DFT results

formula	case	theory	remark	result
reaction Si(OH)3-SiH2F + OH⁻ (Si-Si cleavage, aqueous, Si cluster model)	3 further explicit waters, etchant at 1 mol/L, associative path	ωB97M-V/SMD//B3LYP-D4	this method missed its lab check	relative electronic energy of the pre-reactive complex (separated reactants set to zero) -93.2 kJ/mol; Eel(TS1) − Eel(separated reactants) for Si–O bond formation with H transfer -55.2 kJ/mol; electronic energy ΔE of the first intermediate (an adduct) with the separated reactants as zero -85.3 kJ/mol; electronic energy of transition state 2, where the silicon–silicon bond breaks, relative to infinitely separated reactants -62.1 kJ/mol; electronic energy of the bond-cleaved second intermediate (new substituent at the center) measured from the reactants at infinite separation -107.3 kJ/mol; ΔEel of the H-transfer transition state TS3 vs. separated reactants -93.7 kJ/mol
aqueous cleavage of the Si-As bond of SiF3-AsH2 (a cluster model of arsenic-doped silicon) by water	3 further explicit waters, in pure water, associative path	ωB97M-V/SMD//B3LYP-D4	this method missed its lab check	relative electronic energy of the pre-reactive complex (separated reactants set to zero) -18.5 kJ/mol; ΔE‡_el (separated reactants → TS1, Si-O bond formation) -19.7 kJ/mol; electronic energy ΔE of the first intermediate (an adduct) with the separated reactants as zero -28.9 kJ/mol; electronic energy of TS2 (H transfer) relative to the separated reactants -23.2 kJ/mol; E_elec rel. to isolated reactants (2nd intermediate, adduct) -36.7 kJ/mol; ΔEel of TS3 relative to the separated reactants, Si-As cleavage and 2 H transfers 16.6 kJ/mol
aqueous cleavage of the Si-N bond of Si(OPO(OH)2)(OH)2-NHSiH3 (a cluster model of nitride in phosphoric acid) by H2PO4⁻	3 further explicit waters, etchant at 1 mol/L, associative path	ωB97M-V/SMD//B3LYP-D4	this method missed its lab check	relative electronic energy of the pre-reactive complex (separated reactants set to zero) -98.4 kJ/mol; ΔE‡_el (separated reactants → TS1, Si-O bond formation) -75.1 kJ/mol; ΔE_elec of the intermediate (adduct) vs. separated reactants -113.7 kJ/mol; electronic energy of the second saddle point (Si-N breaking) relative to the separated-reactant asymptote -94.1 kJ/mol; electronic energy of the product complex relative to the isolated reactants -141.6 kJ/mol
aqueous SiH3-GeH3 + HF + H3O⁺ reaction (Si–Ge cleavage, SiGe cluster model)	3 further explicit waters, etchant at 1 mol/L, its parts already together, direct path with no adduct	ωB97M-V/SMD//B3LYP-D4	this method missed its lab check	relative electronic energy of the pre-reactive complex (separated reactants set to zero) -18.7 kJ/mol; relative electronic energy of the TS (Si-F formation, Si-Ge cleavage, 3 H transfers) vs. separated reactants 63.5 kJ/mol; electronic energy of the product complex relative to the isolated reactants -98.7 kJ/mol
NH3-mediated oxidation of the Si-H linkage of cluster SiH2(GeH3)-H (SiGe model) by H2O2 in H2O	3 further explicit waters, etchant at 1 mol/L, its parts already together, multistep oxidation	ωB97M-V/SMD//B3LYP-D4	this method missed its lab check	relative electronic energy of the pre-reactive complex (separated reactants set to zero) -22.6 kJ/mol; ΔE‡_el (separated reactants → TS1, Si-O bond formation) -0.2 kJ/mol; ΔE_elec of the intermediate (adduct) vs. separated reactants -7.6 kJ/mol; ΔE(TS2) relative to separated reactants, H-O formation with Si-H and O-O cleavage 58.2 kJ/mol; electronic energy of the product complex relative to the isolated reactants -448.8 kJ/mol
aqueous Ge(SiH3)3-OH + HF + H3O⁺ reaction (Ge–O cleavage, SiGe cluster model)	3 further explicit waters, etchant at 1 mol/L, its parts already together, associative path	ωB97M-V/SMD//B3LYP-D4	this method missed its lab check	relative electronic energy of the pre-reactive complex (separated reactants set to zero) -52.6 kJ/mol; ΔE_elec of the intermediate (adduct) vs. separated reactants -58.6 kJ/mol; electronic energy of TS2 (H transfer) relative to the separated reactants -58.4 kJ/mol; electronic energy of the product complex relative to the isolated reactants -64.6 kJ/mol
Si–O bond cleavage in Si(OSiH3)F2-OSiH3 (a cluster model of SiO2) by HF2⁻ in aqueous solution	6 further explicit waters, etchant at 1 mol/L, associative path	ωB97M-V/SMD//B3LYP-D4	this method missed its lab check	relative electronic energy of the pre-reactive complex (separated reactants set to zero) -31.5 kJ/mol; ΔE‡_el (separated reactants → TS1, Si-F bond formation) -30.5 kJ/mol; electronic energy ΔE of the first intermediate (an adduct) with the separated reactants as zero -63.3 kJ/mol; ΔE_TS2 vs. isolated reactants, Si-F formation + H transfer -32.4 kJ/mol; E_elec rel. to isolated reactants (2nd intermediate, adduct) -79.1 kJ/mol; ΔEel of the H-transfer transition state TS3 vs. separated reactants -72.9 kJ/mol
the aqueous oxidation of the Ge-Si bond of GeH(SiH3)(OH)-SiH3 (a cluster model of SiGe) by ClO⁻	3 further explicit waters, etchant at 1 mol/L, multistep oxidation	ωB97M-V/SMD//B3LYP-D4	this method missed its lab check	relative electronic energy of the pre-reactive complex (separated reactants set to zero) -42.7 kJ/mol; ΔE‡_el (separated reactants → TS1, Si-O bond formation) -38.8 kJ/mol; ΔE_INT with the bond unbroken vs. separated reactants -42.5 kJ/mol; electronic energy of the second transition state relative to the separated reactants (Ge-O forms, Ge-Si breaks and O-Cl breaks) -28.6 kJ/mol; electronic energy of the product complex relative to the isolated reactants -489.6 kJ/mol
Si–H bond cleavage in Si(SiH3)3-H (Si cluster model) by H2O in aqueous solution	2 further explicit waters, in pure water, direct path with no adduct	ωB97M-V/SMD//B3LYP-D4	this method missed its lab check	relative electronic energy of the pre-reactive complex (separated reactants set to zero) -20.2 kJ/mol; E_rel(TS) vs. separated reactants, Si-O forming, Si-H breaking, 3 H transferred 113.8 kJ/mol; electronic energy of the product complex relative to the isolated reactants -42.1 kJ/mol
reaction of the F⁻ anion with SiH2(OH)–SnH3 (model compound for SiGeSn) that cleaves the Si–Sn linkage in water	3 further explicit waters, etchant at 1 mol/L, associative path	ωB97M-V/SMD//B3LYP-D4	this method missed its lab check	relative electronic energy of the pre-reactive complex (separated reactants set to zero) -48.3 kJ/mol; electronic energy ΔE of the first intermediate (an adduct) with the separated reactants as zero -44.1 kJ/mol; electronic energy of the bond-cleaved second intermediate (new substituent at the center) measured from the reactants at infinite separation -85.1 kJ/mol; ΔEel of the H-transfer transition state TS3 vs. separated reactants -30.6 kJ/mol; electronic energy of the product complex relative to the isolated reactants -106.2 kJ/mol
aqueous cleavage of the Ge-O bond of GeH(GeH3)2-OH (a cluster model of germanium) by acid hydrolysis with H3O⁺	3 further explicit waters, etchant at 1 mol/L, associative path	ωB97M-V/SMD//B3LYP-D4	this method missed its lab check	relative electronic energy of the pre-reactive complex (separated reactants set to zero) -49.8 kJ/mol; ΔE_elec of the intermediate (adduct) vs. separated reactants -47.4 kJ/mol; electronic energy of the product complex relative to the isolated reactants -49.7 kJ/mol
aqueous acid attack by H3O⁺ on cluster-modeled SiCN (SiF3-NHCH3) with hydrolytic Si-N bond rupture	3 further explicit waters, etchant at 1 mol/L, associative path	ωB97M-V/SMD//B3LYP-D4	this method missed its lab check; probably too high, as the hydronium must stay beside the bond	relative electronic energy of the pre-reactive complex (separated reactants set to zero) -22.6 kJ/mol; ΔE‡_el (separated reactants → TS1, Si-O bond formation) -18.4 kJ/mol; electronic energy ΔE of the first intermediate (an adduct) with the separated reactants as zero -93.7 kJ/mol; electronic energy of TS2 (H transfer) relative to the separated reactants -89.1 kJ/mol; E_elec rel. to isolated reactants (2nd intermediate, adduct) -114.2 kJ/mol; electronic energy at the third saddle point (breaking Si···N bond, transfer of H) with the separated reactants taken as zero -45.1 kJ/mol
the aqueous cleavage of the Ge-Si bond of Ge(SiH3)2(OH)-SiH3 (a cluster model of SiGe) by water (helped by NH3)	3 further explicit waters, etchant at 1 mol/L, associative path	ωB97M-V/SMD//B3LYP-D4	this method missed its lab check	relative electronic energy of the pre-reactive complex (separated reactants set to zero) -38.3 kJ/mol; Eel(TS1) − Eel(separated reactants) for Ge–O bond formation with H transfer -9.2 kJ/mol; electronic energy ΔE of the first intermediate (an adduct) with the separated reactants as zero -10.5 kJ/mol; electronic energy of the bond-cleaved second intermediate (new substituent at the center) measured from the reactants at infinite separation 54.7 kJ/mol; ΔEel of the H-transfer transition state TS3 vs. separated reactants 73.9 kJ/mol; electronic energy of the product complex relative to the isolated reactants -43.8 kJ/mol
the aqueous cleavage of the Si-Br bond of Si(SiH3)3-Br (a cluster model of silicon after a halogen's etch) by acid hydrolysis with H3O⁺	1 further explicit water, etchant at 1 mol/L, associative path	ωB97M-V/SMD//B3LYP-D4	this method missed its lab check; with so few waters the separated reactants lie too high, so the etchant seems too reactive	relative electronic energy of the pre-reactive complex (separated reactants set to zero) -14.5 kJ/mol; ΔE_elec of the intermediate (adduct) vs. separated reactants 13.6 kJ/mol; electronic energy of the product complex relative to the isolated reactants 40.4 kJ/mol
the aqueous cleavage of the Ge-Si bond of GeH2(SiH3)-SiH3 (a cluster model of SiGe) by HF2⁻	6 further explicit waters, etchant at 1 mol/L, direct path with no adduct	ωB97M-V/SMD//B3LYP-D4	this method missed its lab check	relative electronic energy of the pre-reactive complex (separated reactants set to zero) -17.9 kJ/mol; electronic energy of the transition state relative to the separated reactants (Si-F forms, Ge-F forms, Ge-Si breaks and H transfer) 124.8 kJ/mol; electronic energy of the product complex relative to the isolated reactants -25.2 kJ/mol